Relaxed structures from a DFT study of the reaction N-H* + N-Ta(NH2)4* → (N)2Ta(NH2)3* + NH3 (condensation; following N-H* + TaCl5 → N-TaCl4* + HCl and then N-TaCl4* + NH3 → N-TaCl3(NH2)* + HCl and then N-TaCl3(NH2)* + NH3 → N-TaCl2(NH2)2* + HCl and then N-TaCl2(NH2)2* + NH3 → N-TaCl(NH2)3* + HCl and then N-TaCl(NH2)3* + NH3 → N-Ta(NH2)4* + HCl; the grafted Ta is bonded to one NH of the surface) on β-Si3N4(0001) with 6.0 NH2 and 6.0 NH per nm²

They can include metastable forms, forms that only their symmetry keeps from distorting, and reference structures, such as a clean host or a free molecule. Many lattices were held, and may come from another functional. Learned potentials proposed many of the starting structures, and made any amorphous part.

A slab (52 H, 73 N, 45 Si and 1 Ta atoms), relaxed in r2SCAN+rVV10 with the first 60 atoms held:
171
Lattice="13.1581 0 0 -6.5791 11.3953 0 0 0 25" pbc="T T F"
H 10.907 0.976 6
H 6.859 1.361 6
H 1.971 1.461 6
H 4.328 4.775 6
H 0.28 5.159 6
H 8.55 5.26 6
H -2.251 8.573 6
H 6.859 8.958 6
H 1.971 9.058 6
H 4.546 1.866 6.36
H -0.657 2.727 6.36
H 9.268 3.005 6.359
H -2.033 5.664 6.36
H 5.922 6.525 6.36
H 2.69 6.803 6.359
H 4.546 9.463 6.36
H -0.657 10.323 6.36
H -3.89 10.602 6.359
N 8.772 0 7.197
Si 10.487 0.212 7.197
Si 7.731 1.378 7.197
Si 1.52 2.207 7.197
N -0.203 2.392 7.197
N 4.609 2.426 7.197
N 8.752 2.779 7.197
N 2.193 3.798 7.197
Si 3.908 4.011 7.197
Si 1.152 5.177 7.197
Si 8.099 6.006 7.197
N -1.97 6.225 7.197
N 6.376 6.19 7.197
N 2.173 6.577 7.197
N -4.386 7.597 7.197
Si -2.672 7.809 7.197
Si 7.731 8.975 7.197
Si 1.52 9.804 7.197
N -0.203 9.989 7.197
N 4.609 10.023 7.197
N -4.406 10.375 7.197
N 4.386 0 8.649
N 10.985 1.02 8.649
N 1.97 1.372 8.649
N 6.782 1.406 8.649
Si 5.059 1.591 8.649
Si -1.152 2.42 8.649
Si 9.251 3.586 8.649
N -2.193 3.798 8.649
N 4.406 4.818 8.649
N 0.203 5.205 8.649
N 8.549 5.171 8.649
Si -1.52 5.39 8.649
Si 5.427 6.218 8.649
Si 2.672 7.384 8.649
N 4.386 7.597 8.649
N -2.173 8.617 8.649
N 1.97 8.969 8.649
N 6.782 9.003 8.649
Si 5.059 9.188 8.649
Si -1.152 10.017 8.649
Si -3.908 11.183 8.649
N 8.773 0 10.121
Si 10.493 0.201 10.102
Si 7.738 1.388 10.101
Si 1.504 2.209 10.102
N -0.22 2.393 10.096
N 4.617 2.413 10.095
N 8.758 2.792 10.095
N 2.192 3.799 10.133
Si 3.914 3.998 10.101
Si 1.159 5.189 10.102
Si 8.086 6.006 10.101
N -1.963 6.212 10.095
N 6.361 6.189 10.094
N 2.182 6.59 10.095
N 8.77 7.597 10.129
Si -2.668 7.797 10.1
Si 7.737 8.988 10.101
Si 1.511 9.805 10.102
N -0.217 9.99 10.095
N 4.618 10.009 10.097
N -4.401 10.39 10.095
Si -1.169 10.009 11.545
N 4.382 0.003 11.649
N 10.989 1.001 11.555
N 1.95 1.38 11.556
N 6.796 1.414 11.551
Si 5.08 1.59 11.557
Si -1.164 2.404 11.56
Si 9.243 3.598 11.559
N 4.411 4.802 11.554
N 0.213 5.218 11.556
N 8.538 5.177 11.555
Si -1.507 5.381 11.553
Si 5.419 6.205 11.555
Si 2.669 7.402 11.554
N -2.177 8.604 11.553
N 1.959 8.975 11.555
N 6.796 9.016 11.557
Si 5.075 9.185 11.56
Si -3.916 11.204 11.554
N 10.963 3.795 11.651
N 4.389 7.595 11.656
N -0.158 2.414 12.94
N 4.561 2.457 12.936
N 8.737 2.734 12.944
N -2.016 6.25 12.937
N 6.43 6.216 12.934
N 2.18 6.516 12.937
N -0.155 10.001 12.915
N 4.566 10.054 12.941
N -4.408 10.327 12.938
Si 10.474 0.232 13.023
Si 7.727 1.36 13.022
Si 1.536 2.21 13.021
Si 3.897 4.027 13.016
Si 1.139 5.155 13.018
Si 8.124 6.008 13.018
Si -2.678 7.823 13.014
Si 7.726 8.962 13.017
Si 1.541 9.81 13.027
N 2.19 11.392 13.139
N 2.194 3.8 13.183
N -4.381 7.602 13.182
H 4.152 1.831 13.63
H 9.491 2.681 13.633
H -0.507 3.07 13.64
H -2.461 5.619 13.607
H 2.953 6.434 13.602
H 6.098 6.906 13.609
H -3.663 10.313 13.632
H 4.228 9.435 13.674
H -0.65 10.321 13.736
H 1.681 7.956 14.232
N 10.88 1.125 14.437
N 2.102 1.378 14.43
N 4.34 4.948 14.413
N 0.137 5.096 14.422
N 8.692 5.185 14.425
N -2.219 8.703 14.441
N 6.735 8.874 14.428
N 6.854 1.46 14.515
H 6.251 2.277 14.549
H 5.325 5.138 14.548
H -0.588 5.799 14.491
N 1.92 8.933 14.458
H 1.752 0.44 14.574
H 11.858 1.304 14.618
H 8.402 4.228 14.576
H 6.068 9.608 14.622
H -1.239 8.717 14.694
H 6.272 0.669 14.765
H 10.398 0.769 15.258
H 2.031 1.927 15.278
H 3.893 4.665 15.275
H 0.64 4.997 15.295
H 8.661 5.725 15.279
H -2.771 8.458 15.254
H 7.222 8.594 15.269
H 4.445 7.794 15.437
H 8.105 0.317 15.931
H 0.154 7.532 15.981
N 4.127 8.321 16.24
Ta 2.311 9.134 16.429
N 2.098 11.107 16.521
N 0.723 7.931 16.715
H 4.817 8.285 16.977
H 9.117 0.263 17.247
H 0.493 7.524 17.61
N 2.71 9.087 18.428
H 3.272 8.4 18.915
H 2.218 9.639 19.122

A slab (52 H, 73 N, 45 Si and 1 Ta atoms), relaxed in r2SCAN+rVV10 with the first 60 atoms held:
171
Lattice="13.1581 0 0 -6.5791 11.3953 0 0 0 25" pbc="T T F"
H 10.907 0.976 6
H 6.859 1.361 6
H 1.971 1.461 6
H 4.328 4.775 6
H 0.28 5.159 6
H 8.55 5.26 6
H -2.251 8.573 6
H 6.859 8.958 6
H 1.971 9.058 6
H 4.546 1.866 6.36
H -0.657 2.727 6.36
H 9.268 3.005 6.359
H -2.033 5.664 6.36
H 5.922 6.525 6.36
H 2.69 6.803 6.359
H 4.546 9.463 6.36
H -0.657 10.323 6.36
H -3.89 10.602 6.359
N 8.772 0 7.197
Si 10.487 0.212 7.197
Si 7.731 1.378 7.197
Si 1.52 2.207 7.197
N -0.203 2.392 7.197
N 4.609 2.426 7.197
N 8.752 2.779 7.197
N 2.193 3.798 7.197
Si 3.908 4.011 7.197
Si 1.152 5.177 7.197
Si 8.099 6.006 7.197
N -1.97 6.225 7.197
N 6.376 6.19 7.197
N 2.173 6.577 7.197
N -4.386 7.597 7.197
Si -2.672 7.809 7.197
Si 7.731 8.975 7.197
Si 1.52 9.804 7.197
N -0.203 9.989 7.197
N 4.609 10.023 7.197
N -4.406 10.375 7.197
N 4.386 0 8.649
N 10.985 1.02 8.649
N 1.97 1.372 8.649
N 6.782 1.406 8.649
Si 5.059 1.591 8.649
Si -1.152 2.42 8.649
Si 9.251 3.586 8.649
N -2.193 3.798 8.649
N 4.406 4.818 8.649
N 0.203 5.205 8.649
N 8.549 5.171 8.649
Si -1.52 5.39 8.649
Si 5.427 6.218 8.649
Si 2.672 7.384 8.649
N 4.386 7.597 8.649
N -2.173 8.617 8.649
N 1.97 8.969 8.649
N 6.782 9.003 8.649
Si 5.059 9.188 8.649
Si -1.152 10.017 8.649
Si -3.908 11.183 8.649
N 8.769 0.001 10.14
Si 10.487 0.2 10.094
Si 7.734 1.393 10.103
Si 1.503 2.207 10.103
N -0.223 2.391 10.099
N 4.611 2.41 10.09
N 8.761 2.793 10.099
N 2.188 3.799 10.131
Si 3.908 3.996 10.099
Si 1.156 5.192 10.105
Si 8.087 6.009 10.1
N -1.963 6.211 10.094
N 6.361 6.185 10.093
N 2.173 6.598 10.101
N -4.383 7.598 10.125
Si -2.663 7.798 10.102
Si 7.743 8.986 10.097
Si 1.506 9.802 10.111
N -0.219 9.986 10.097
N 4.617 10.013 10.085
N -4.399 10.391 10.095
N 10.978 1.012 11.549
N 6.789 1.424 11.549
N 6.796 9.003 11.545
Si 5.079 9.161 11.526
N 1.94 1.374 11.56
Si 5.067 1.584 11.552
Si -1.166 2.414 11.56
Si 9.241 3.607 11.559
N 4.398 4.8 11.551
N 0.21 5.219 11.558
N 8.539 5.184 11.553
Si -1.508 5.388 11.556
Si 5.411 6.196 11.551
Si 2.657 7.409 11.567
N 4.382 7.584 11.638
N -2.168 8.598 11.557
N 1.961 8.99 11.572
Si -1.156 9.999 11.563
Si -3.916 11.197 11.56
N 10.96 3.8 11.655
N -2.193 11.388 11.657
N 4.507 2.45 12.915
N 8.715 2.746 12.937
N 6.417 6.201 12.932
N -2.02 6.252 12.938
N -0.143 9.993 12.947
N 4.565 10.029 12.884
N -4.42 10.32 12.94
Si 10.482 0.189 12.974
Si 7.684 1.387 13.04
Si 1.517 2.211 13.021
N -0.183 2.396 12.956
Si 3.869 4.032 13.01
Si 1.127 5.178 13.029
Si 8.111 6.008 13.015
N 2.149 6.549 12.955
Si -2.686 7.823 13.017
Si 7.711 8.954 13.017
Si 1.556 9.802 13.07
N 8.771 0.043 13.226
N 2.166 3.806 13.18
N 8.77 7.596 13.177
H 4.036 1.817 13.565
H -2.415 5.615 13.63
H 6.08 6.883 13.614
H 4.165 9.417 13.595
H -3.661 10.267 13.621
H -0.516 10.634 13.645
H -0.516 3.066 13.65
H 2.889 6.516 13.657
H 9.291 2.91 13.756
N 2.102 1.382 14.421
N 6.658 1.365 14.397
H 5.807 1.903 14.393
N 4.324 4.929 14.418
N 0.12 5.09 14.435
N 8.65 5.184 14.445
N -2.245 8.727 14.423
N 6.723 8.845 14.42
H 5.312 5.111 14.537
N 2.2 9.267 14.542
H 1.81 0.422 14.552
N 11.037 0.654 14.571
H -0.517 5.862 14.58
H -1.261 8.915 14.564
H 5.981 9.494 14.644
H 12.037 0.504 14.682
H 8.194 4.312 14.68
H 10.791 1.576 14.915
H 2.088 8.312 14.858
H 6.734 0.658 15.127
H 2.042 1.91 15.282
H 3.916 4.576 15.275
H 0.638 4.889 15.282
H 8.685 5.788 15.257
H -2.692 8.43 15.28
H 7.197 8.531 15.257
H 4.207 8.501 15.701
H 8.094 1.897 15.921
Ta 2.78 10.831 15.9
N 8.986 1.466 16.13
N 4.168 9.367 16.22
H 0.351 9.698 16.248
N 0.844 10.554 16.46
H 9.539 2.058 16.736
H 4.891 9.389 16.926
H 0.486 10.969 17.312
N 3.471 11.172 17.768
H 9.696 0.544 18.32
H 3.838 10.449 18.371

A slab (52 H, 73 N, 45 Si and 1 Ta atoms), relaxed in r2SCAN+rVV10 with the first 60 atoms held:
171
Lattice="13.1581 0 0 -6.5791 11.3953 0 0 0 25" pbc="T T F"
H 10.907 0.976 6
H 6.859 1.361 6
H 1.971 1.461 6
H 4.328 4.775 6
H 0.28 5.159 6
H 8.55 5.26 6
H -2.251 8.573 6
H 6.859 8.958 6
H 1.971 9.058 6
H 4.546 1.866 6.36
H -0.657 2.727 6.36
H 9.268 3.005 6.359
H -2.033 5.664 6.36
H 5.922 6.525 6.36
H 2.69 6.803 6.359
H 4.546 9.463 6.36
H -0.657 10.323 6.36
H -3.89 10.602 6.359
N 8.772 0 7.197
Si 10.487 0.212 7.197
Si 7.731 1.378 7.197
Si 1.52 2.207 7.197
N -0.203 2.392 7.197
N 4.609 2.426 7.197
N 8.752 2.779 7.197
N 2.193 3.798 7.197
Si 3.908 4.011 7.197
Si 1.152 5.177 7.197
Si 8.099 6.006 7.197
N -1.97 6.225 7.197
N 6.376 6.19 7.197
N 2.173 6.577 7.197
N -4.386 7.597 7.197
Si -2.672 7.809 7.197
Si 7.731 8.975 7.197
Si 1.52 9.804 7.197
N -0.203 9.989 7.197
N 4.609 10.023 7.197
N -4.406 10.375 7.197
N 4.386 0 8.649
N 10.985 1.02 8.649
N 1.97 1.372 8.649
N 6.782 1.406 8.649
Si 5.059 1.591 8.649
Si -1.152 2.42 8.649
Si 9.251 3.586 8.649
N -2.193 3.798 8.649
N 4.406 4.818 8.649
N 0.203 5.205 8.649
N 8.549 5.171 8.649
Si -1.52 5.39 8.649
Si 5.427 6.218 8.649
Si 2.672 7.384 8.649
N 4.386 7.597 8.649
N -2.173 8.617 8.649
N 1.97 8.969 8.649
N 6.782 9.003 8.649
Si 5.059 9.188 8.649
Si -1.152 10.017 8.649
Si -3.908 11.183 8.649
N 8.77 0.002 10.141
Si 10.487 0.2 10.093
Si 7.734 1.393 10.103
Si 1.504 2.207 10.103
N -0.223 2.392 10.098
N 4.611 2.41 10.09
N 8.761 2.793 10.1
N 2.188 3.799 10.13
Si 3.908 3.996 10.099
Si 1.156 5.192 10.105
Si 8.087 6.009 10.1
N -1.964 6.211 10.094
N 6.361 6.185 10.093
N 2.172 6.598 10.101
N -4.383 7.598 10.124
Si -2.663 7.798 10.102
Si 7.743 8.986 10.097
Si 1.506 9.802 10.112
N -0.219 9.986 10.097
N 4.617 10.012 10.084
N -4.399 10.391 10.095
N 10.98 1.013 11.547
N 6.789 1.422 11.549
N 6.796 9.002 11.544
Si 5.079 9.16 11.525
N 1.941 1.375 11.56
Si 5.068 1.585 11.553
Si -1.166 2.415 11.559
Si 9.239 3.607 11.561
N 4.398 4.801 11.551
N 0.209 5.219 11.557
N 8.538 5.184 11.554
Si -1.509 5.388 11.557
Si 5.412 6.196 11.551
Si 2.657 7.409 11.567
N 4.382 7.584 11.638
N -2.168 8.599 11.557
N 1.962 8.991 11.573
Si -1.155 10 11.563
Si -3.916 11.197 11.561
N 10.959 3.8 11.656
N -2.194 11.389 11.658
N 4.509 2.454 12.915
N 8.71 2.747 12.94
N 6.416 6.2 12.933
N -2.02 6.253 12.938
N -0.143 9.993 12.946
N 4.565 10.029 12.883
N -4.42 10.321 12.94
Si 10.485 0.189 12.972
Si 7.682 1.385 13.041
Si 1.517 2.212 13.021
N -0.183 2.398 12.955
Si 3.869 4.034 13.01
Si 1.126 5.179 13.029
Si 8.111 6.008 13.016
N 2.147 6.551 12.956
Si -2.686 7.824 13.017
Si 7.711 8.954 13.016
Si 1.555 9.803 13.07
N 8.774 0.044 13.227
N 2.165 3.808 13.18
N 8.77 7.596 13.176
H 4.044 1.821 13.57
H -0.516 3.069 13.649
H -2.415 5.616 13.63
H 6.079 6.88 13.615
H 4.171 9.417 13.596
H -3.661 10.265 13.621
H -0.51 10.649 13.635
H 2.887 6.519 13.657
H 9.287 2.901 13.761
N 6.642 1.332 14.384
N 2.099 1.383 14.422
H 5.81 1.897 14.411
N 4.318 4.935 14.418
N 0.121 5.091 14.435
N 8.653 5.19 14.446
N -2.245 8.728 14.422
N 6.723 8.842 14.42
H 1.81 0.421 14.547
H 5.306 5.11 14.548
N 2.192 9.277 14.549
N 11.047 0.653 14.567
H -0.514 5.864 14.584
H -1.262 8.925 14.555
H 5.98 9.49 14.645
H 12.043 0.485 14.677
H 8.21 4.313 14.687
H 10.82 1.583 14.902
H 2.076 8.325 14.871
H 6.752 0.66 15.141
H 2.027 1.907 15.284
H 3.892 4.599 15.272
H 0.638 4.886 15.282
H 8.693 5.796 15.256
H -2.685 8.428 15.282
H 7.199 8.531 15.256
H 4.195 8.506 15.715
H 8.086 1.91 15.95
Ta 2.789 10.85 15.887
N 9 1.498 16.085
N 4.167 9.381 16.219
H 0.349 9.742 16.27
N 0.864 10.584 16.486
H 9.561 2.081 16.694
H 4.889 9.403 16.927
H 0.518 11.005 17.34
N 3.504 11.22 17.741
H 9.746 0.609 18.281
H 3.86 10.503 18.358

A slab (52 H, 73 N, 45 Si and 1 Ta atoms), relaxed in r2SCAN+rVV10 with the first 60 atoms held:
171
Lattice="13.1581 0 0 -6.5791 11.3953 0 0 0 25" pbc="T T F"
H 10.907 0.976 6
H 6.859 1.361 6
H 1.971 1.461 6
H 4.328 4.775 6
H 0.28 5.159 6
H 8.55 5.26 6
H -2.251 8.573 6
H 6.859 8.958 6
H 1.971 9.058 6
H 4.546 1.866 6.36
H -0.657 2.727 6.36
H 9.268 3.005 6.359
H -2.033 5.664 6.36
H 5.922 6.525 6.36
H 2.69 6.803 6.359
H 4.546 9.463 6.36
H -0.657 10.323 6.36
H -3.89 10.602 6.359
N 8.772 0 7.197
Si 10.487 0.212 7.197
Si 7.731 1.378 7.197
Si 1.52 2.207 7.197
N -0.203 2.392 7.197
N 4.609 2.426 7.197
N 8.752 2.779 7.197
N 2.193 3.798 7.197
Si 3.908 4.011 7.197
Si 1.152 5.177 7.197
Si 8.099 6.006 7.197
N -1.97 6.225 7.197
N 6.376 6.19 7.197
N 2.173 6.577 7.197
N -4.386 7.597 7.197
Si -2.672 7.809 7.197
Si 7.731 8.975 7.197
Si 1.52 9.804 7.197
N -0.203 9.989 7.197
N 4.609 10.023 7.197
N -4.406 10.375 7.197
N 4.386 0 8.649
N 10.985 1.02 8.649
N 1.97 1.372 8.649
N 6.782 1.406 8.649
Si 5.059 1.591 8.649
Si -1.152 2.42 8.649
Si 9.251 3.586 8.649
N -2.193 3.798 8.649
N 4.406 4.818 8.649
N 0.203 5.205 8.649
N 8.549 5.171 8.649
Si -1.52 5.39 8.649
Si 5.427 6.218 8.649
Si 2.672 7.384 8.649
N 4.386 7.597 8.649
N -2.173 8.617 8.649
N 1.97 8.969 8.649
N 6.782 9.003 8.649
Si 5.059 9.188 8.649
Si -1.152 10.017 8.649
Si -3.908 11.183 8.649
N 8.767 0.002 10.143
Si 10.488 0.204 10.106
Si 7.736 1.394 10.099
Si 1.503 2.207 10.104
N -0.223 2.387 10.101
N 4.609 2.41 10.091
N 8.76 2.793 10.093
N 2.188 3.799 10.13
Si 3.907 3.997 10.099
Si 1.157 5.192 10.105
Si 8.085 6.007 10.099
N -1.961 6.211 10.095
N 6.36 6.183 10.093
N 2.175 6.597 10.1
N -4.382 7.594 10.123
Si -2.663 7.796 10.101
Si 7.745 8.983 10.095
Si 1.506 9.803 10.111
N -0.22 9.987 10.101
N 4.617 10.015 10.081
N -4.397 10.39 10.095
N 6.786 1.435 11.547
Si 9.252 3.606 11.548
N 6.799 8.995 11.54
Si 5.081 9.166 11.52
N 10.968 1.014 11.563
N 1.945 1.377 11.56
Si 5.063 1.585 11.552
Si -1.168 2.404 11.564
N -2.19 3.8 11.649
N 4.4 4.798 11.553
N 0.213 5.22 11.558
N 8.535 5.176 11.551
Si -1.503 5.387 11.556
Si 5.411 6.197 11.552
Si 2.66 7.408 11.567
N 4.384 7.585 11.636
N -2.174 8.598 11.557
N 1.959 8.987 11.571
Si -1.159 9.995 11.565
Si -3.917 11.197 11.559
N -2.192 11.388 11.659
N 4.511 2.446 12.923
N 8.755 2.736 12.929
N 6.418 6.204 12.933
N -2.019 6.251 12.937
N 4.581 10.046 12.865
N -4.419 10.319 12.936
Si 10.499 0.209 13.029
Si 7.702 1.392 13.015
Si 1.513 2.206 13.025
N -0.186 2.373 12.962
Si 3.868 4.029 13.011
Si 1.127 5.175 13.031
Si 8.114 6.005 13.012
N 2.152 6.547 12.956
Si -2.689 7.82 13.018
Si 7.711 8.955 13.012
N -0.148 9.976 12.952
Si 1.554 9.799 13.065
N 8.753 0.031 13.228
N 2.166 3.802 13.181
N 8.766 7.594 13.177
H 4.034 1.813 13.571
H 9.497 2.71 13.626
H -2.415 5.617 13.63
H 6.084 6.893 13.609
H 4.282 9.432 13.617
H -3.67 10.282 13.628
H -0.55 2.993 13.685
H 2.896 6.507 13.652
H -0.552 10.544 13.691
H 5.881 2.025 14.345
N 2.103 1.378 14.426
N 6.739 1.495 14.429
N 4.326 4.928 14.418
N 0.124 5.092 14.437
N 8.659 5.17 14.431
N -2.252 8.713 14.435
N 6.721 8.859 14.418
H 5.314 5.117 14.528
N 2.205 9.273 14.545
H 1.768 0.433 14.563
N 10.771 0.715 14.63
H 8.278 4.242 14.569
H -0.517 5.86 14.587
H -1.266 8.84 14.62
H 6.032 9.566 14.641
H 2.126 8.316 14.863
H 11.73 0.807 14.952
H 6.678 0.687 15.055
H 2.028 1.915 15.28
H 3.924 4.575 15.277
H 0.632 4.874 15.284
H 8.574 5.725 15.273
H -2.742 8.419 15.27
H 7.204 8.554 15.253
H 8.095 1.945 15.627
H 4.124 8.422 15.719
Ta 2.899 10.86 15.77
H 9.661 2.268 16.143
N 4.123 9.307 16.205
N 8.847 1.68 16.29
H 0.468 9.864 16.312
N 0.907 10.772 16.385
H 4.842 9.323 16.914
H 8.485 1.82 17.228
H 0.606 11.209 17.25
N 3.683 11.3 17.595
H 10.147 0.781 18.083
H 4.068 10.619 18.232

A slab (52 H, 73 N, 45 Si and 1 Ta atoms), relaxed in r2SCAN+rVV10 with the first 60 atoms held:
171
Lattice="13.1581 0 0 -6.5791 11.3953 0 0 0 25" pbc="T T F"
H 10.907 0.976 6
H 6.859 1.361 6
H 1.971 1.461 6
H 4.328 4.775 6
H 0.28 5.159 6
H 8.55 5.26 6
H -2.251 8.573 6
H 6.859 8.958 6
H 1.971 9.058 6
H 4.546 1.866 6.36
H -0.657 2.727 6.36
H 9.268 3.005 6.359
H -2.033 5.664 6.36
H 5.922 6.525 6.36
H 2.69 6.803 6.359
H 4.546 9.463 6.36
H -0.657 10.323 6.36
H -3.89 10.602 6.359
N 8.772 0 7.197
Si 10.487 0.212 7.197
Si 7.731 1.378 7.197
Si 1.52 2.207 7.197
N -0.203 2.392 7.197
N 4.609 2.426 7.197
N 8.752 2.779 7.197
N 2.193 3.798 7.197
Si 3.908 4.011 7.197
Si 1.152 5.177 7.197
Si 8.099 6.006 7.197
N -1.97 6.225 7.197
N 6.376 6.19 7.197
N 2.173 6.577 7.197
N -4.386 7.597 7.197
Si -2.672 7.809 7.197
Si 7.731 8.975 7.197
Si 1.52 9.804 7.197
N -0.203 9.989 7.197
N 4.609 10.023 7.197
N -4.406 10.375 7.197
N 4.386 0 8.649
N 10.985 1.02 8.649
N 1.97 1.372 8.649
N 6.782 1.406 8.649
Si 5.059 1.591 8.649
Si -1.152 2.42 8.649
Si 9.251 3.586 8.649
N -2.193 3.798 8.649
N 4.406 4.818 8.649
N 0.203 5.205 8.649
N 8.549 5.171 8.649
Si -1.52 5.39 8.649
Si 5.427 6.218 8.649
Si 2.672 7.384 8.649
N 4.386 7.597 8.649
N -2.173 8.617 8.649
N 1.97 8.969 8.649
N 6.782 9.003 8.649
Si 5.059 9.188 8.649
Si -1.152 10.017 8.649
Si -3.908 11.183 8.649
N 8.772 -0.001 10.131
Si 10.492 0.201 10.103
Si 7.738 1.391 10.103
Si 1.505 2.208 10.102
N -0.22 2.391 10.095
N 4.618 2.414 10.095
N 8.76 2.792 10.094
N 2.192 3.798 10.132
Si 3.914 3.998 10.101
Si 1.158 5.188 10.102
Si 8.086 6.006 10.102
N -1.962 6.212 10.094
N 6.361 6.19 10.094
N 2.183 6.589 10.094
N -4.386 7.597 10.133
Si -2.665 7.797 10.101
Si 7.739 8.988 10.101
Si 1.505 9.806 10.099
N -0.219 9.988 10.092
N 4.617 10.01 10.096
N -4.4 10.391 10.096
Si -1.168 10.01 11.55
N 4.385 0.005 11.644
N 10.99 1.001 11.556
N 1.951 1.379 11.558
N 6.798 1.421 11.557
Si 5.081 1.591 11.558
Si -1.164 2.406 11.558
Si 9.245 3.598 11.558
N 10.964 3.796 11.646
N 4.409 4.804 11.554
N 0.215 5.223 11.557
N 8.532 5.174 11.555
Si -1.507 5.382 11.554
Si 5.418 6.205 11.554
Si 2.671 7.4 11.552
N -2.168 8.601 11.555
N 1.949 8.97 11.553
N 6.797 9.017 11.557
Si 5.077 9.185 11.556
Si -3.912 11.203 11.556
N 4.389 7.597 11.652
N -0.156 2.424 12.938
N 4.568 2.458 12.938
N 8.749 2.728 12.941
N -2.023 6.247 12.933
N 6.426 6.219 12.934
N 2.188 6.519 12.942
N -0.163 10.03 12.928
N 4.563 10.055 12.934
N -4.4 10.323 12.939
Si 10.478 0.237 13.028
Si 7.72 1.366 13.031
Si 1.537 2.213 13.021
Si 3.899 4.025 13.017
Si 1.142 5.16 13.02
Si 8.12 6.005 13.019
Si -2.681 7.821 13.015
Si 7.728 8.962 13.016
Si 1.529 9.823 13.003
N 8.773 0 13.173
N 2.195 3.803 13.182
N -4.385 7.598 13.184
H 4.164 1.825 13.629
H 9.505 2.675 13.627
H -0.504 3.086 13.632
H -2.444 5.613 13.616
H 2.973 6.417 13.59
H 6.086 6.896 13.616
H -3.643 10.282 13.624
H -0.497 10.725 13.599
H 4.251 9.432 13.674
H 1.728 7.922 14.245
N 10.896 1.13 14.435
N 6.732 1.274 14.429
N 2.102 1.381 14.427
N 4.337 4.946 14.416
N 0.144 5.111 14.428
N 8.679 5.176 14.426
N -2.209 8.713 14.423
N 1.921 8.919 14.431
N 6.729 8.896 14.431
H -0.531 5.859 14.524
H -1.21 8.868 14.501
H 1.786 0.429 14.554
H 11.874 1.333 14.587
H 6.069 2.003 14.642
H 8.382 4.219 14.562
H 5.321 5.132 14.556
H 6.109 9.678 14.604
H 7.111 0.81 15.247
H 10.442 0.776 15.276
H 2.017 1.915 15.283
H 3.89 4.648 15.273
H 0.664 4.991 15.289
H 8.628 5.71 15.284
H -2.58 8.328 15.284
H 7.247 8.665 15.271
H 4.628 8.208 15.684
H -0.386 10.134 16.091
Ta 2.222 9.328 16.317
N 4.152 8.709 16.427
N 0.435 10.25 16.675
N 2.955 11.079 17.043
H 4.799 8.822 17.198
H 8.96 0.441 17.389
H 3.907 11.181 17.365
N 1.68 7.792 17.463
H 0.17 10.791 17.489
H 2.332 7.102 17.807
H 0.788 7.731 17.932
